Compound & Theory & W-F bond distance to the departing ligand in the reactant complex [Å] & Wiberg-Mayer bond order to the leaving group (total) & Relaxed force constant (1/compliance constant) of the scissile bond [N/m] & net charge on the dissociating ligand in the undissociated reactant from Bader analysis [e] & Vertical electronic dissociation energy (unrelaxed fragments) [kJ mol⁻¹] \\
\hline
gas-phase reaction WF5 → WF4 + F & PBE0-D3(BJ) & 1.882 & 0.73 & 450 & -0.65 & 584 \\